First-principles data

Formula; Symmetry; Case; Theory; Remark; Effective mass of electrons [m_0]
Ga₈PAs₆Sb; Pmm2, orthorhombic; (001)-plane biaxial strain: +1%; PBEsol+D3(BJ); doubtful: the gap is so narrow that the bands may be inverted; 0.02
Cu₂WS₄ (copper tungsten sulfide); -; freestanding sheet; PW91+U; -; 1.25